Calculated properties

crystal & system & method & remark & result \\
\hline
gaseous PClBr2 & name: dibromochlorophosphine & CCSD(T)//ωB97X-D3(BJ) & not checked against measurements & adiabatic ionization energy 9.49 eV; vertical electron affinity 0.13 eV; adiabatic electron affinity 1.63 eV; anion vertical detachment energy 3.64 eV \\
gaseous SiF2I & name: difluoroiodosilyl radical & ωB97M-V//ωB97X-D3(BJ) & - & adiabatic ionization energy 8.06 eV \\
gaseous SiBr3SiBr2 & - & ωB97M-V//ωB97X-D3(BJ) & not checked against measurements & adiabatic ionization energy 7.29 eV \\
gaseous CF2I2 & name: difluorodiiodomethane & r2SCAN-D4//ωB97X-D3(BJ) & not checked against measurements & adiabatic ionization energy (the cation is rearranged) 9.28 eV; vertical electron affinity 0.92 eV; adiabatic electron affinity 2.03 eV; anion vertical detachment energy 2.77 eV \\
gaseous Fe(CO)(NO) & name: carbonyl(nitrosyl)iron & ωB97M-V//ωB97X-D3(BJ) & not checked against measurements; spin-contaminated; a ground state's spin is unsure & adiabatic ionization energy 7.12 eV \\
gaseous Hf(NEtMe) & name: (ethylmethylamido)hafnium & B2GP-PLYP-D3(BJ)//ωB97X-D3(BJ) & not checked against measurements & adiabatic ionization energy 5.74 eV \\
gaseous SnCl3(NC4H8) & name: trichloro(pyrrolidino)tin & ωB97M-V//ωB97X-D3(BJ) & not checked against measurements; the ion is at best metastable & adiabatic ionization energy 7.98 eV \\
gaseous SnMe2(NHMe) & name: dimethyl(methylamido)tin & ωB97M-V//ωB97X-D3(BJ) & not checked against measurements & adiabatic ionization energy 6.06 eV \\
gaseous NEt3 & name: triethylamine & r2SCAN-D4//ωB97X-D3(BJ) & - & adiabatic ionization energy 7.07 eV \\
gaseous CBr3 & name: tribromomethyl radical & PBE0-D3(BJ)//ωB97X-D3(BJ) & - & adiabatic ionization energy 7.82 eV \\
gaseous AsH(OiPr) & name: hydrido(isopropoxo)arsenic & ωB97M-V//ωB97X-D3(BJ) & not checked against measurements & adiabatic ionization energy 7.66 eV \\
gaseous AlF2(NCMe) & name: (acetonitrile)difluoroaluminium & ωB97M-V//ωB97X-D3(BJ) & not checked against measurements & adiabatic ionization energy 5.67 eV \\
gaseous Ta(NMe2) & name: (dimethylamido)tantalum & PBE0-D3(BJ)//ωB97X-D3(BJ) & not checked against measurements; a ground state's spin is unsure & adiabatic ionization energy 6.35 eV \\
gaseous AlH(nPr) & name: hydrido(propyl)aluminium & CCSD(T)//ωB97X-D3(BJ) & - & adiabatic ionization energy 6.26 eV \\
gaseous NiO(OH) & name: hydroxooxonickel & ωB97M-V//ωB97X-D3(BJ) & not checked against measurements; a ground state's spin is unsure & adiabatic ionization energy 10.66 eV \\
gaseous GaF2Cl & name: chlorodifluorogallium & PBE0-D3(BJ)//ωB97X-D3(BJ) & not checked against measurements & adiabatic ionization energy 12.15 eV; vertical electron affinity 0.66 eV; adiabatic electron affinity 1.89 eV; anion vertical detachment energy 3.23 eV \\